Simulation summary

Crystal	Space group	System	Theory	Remark	Result
Ti7Cu3Al4	P4mm	-	DFT (LDA)	-	density of states within about 0.4 eV of the Fermi level 0.995 states/eV per atom; largest spin moment on one atom 0.000 μB
MoTaS3Se	P-6m2	on the lattice of MoReS3Se	SCAN	doubtful: the average over energy may be far from the value at the Fermi level itself, and can even change the other way	density of states within about 0.4 eV of the Fermi level 0.294 states/eV per atom
ordered Ta0.5Nb0.5Co2	P-6m2, #187	-	DFT-r2SCAN	-	density of states within about 0.4 eV of the Fermi level 1.315 states/eV per atom; spin polarisation near the Fermi level -13.39 %; largest spin moment on one atom 1.379 μB
Al3B5N8	P3m1, #156	-	PBE+rVV10L	-	density of states within about 0.4 eV of the Fermi level 0.179 states/eV per atom
SrHfCu8Ge2	Cmmm, #65	(010) plane strained biaxially by -2.4%, remaining dimensions unchanged	DFT-PBEsol	-	density of states within about 0.4 eV of the Fermi level 0.407 states/eV per atom; mean in-plane stress, positive in tension -8.239 GPa
Pt2CoIrSi8	R3m, #160	-	r2SCAN+rVV10	-	density of states within about 0.4 eV of the Fermi level 0.198 states/eV per atom
carrollite (copper cobalt sulfide)	-	(001) in-plane biaxial strain of +0.8%	DFT-PBE	-	density of states within about 0.4 eV of the Fermi level 0.493 states/eV per atom; energy relative to the unstrained cell 1.104 meV/atom; mean in-plane stress, positive in tension 1.456 GPa
ordered ZrW0.5Mo0.5S4	Pm, #6	-	r2SCAN+rVV10	-	density of states within about 0.4 eV of the Fermi level 0.499 states/eV per atom
Sc5Ru3	P63/mcm, #193	-	DFT-PBE	-	density of states within about 0.4 eV of the Fermi level 0.727 states/eV per atom
ordered GeS0.6Se1.4	Cm, #8	-	PBE+D3(BJ)	-	density of states within about 0.4 eV of the Fermi level 0.235 states/eV per atom
Zr5Sn3O	P63/mcm, #193	shear strain of +4.5% between the [0001] and [1-100] directions	DFT (LDA)	-	density of states within about 0.4 eV of the Fermi level 0.504 states/eV per atom; energy relative to the unstrained cell 8.840 meV/atom; shear stress 3.401 GPa
Ba4Bi3	I-43d, #220	-	DFT-PBEsol	doubtful: the average over energy may be far from the value at the Fermi level itself, and can even change the other way	density of states within about 0.4 eV of the Fermi level 0.601 states/eV per atom